DFT results

CaRhF6 (R-3), Sb dopant on a Ca site, substitution level 1/4
functional: HSE06
remark: doubtful
calculated largest E_g near the Fermi energy: 1.744 eV
calculated energy separation between the highest filled and lowest empty states: 0.000 eV
net μ_spin per cell: 1 μB
largest local magnetic moment (spin contribution): 0.800 μB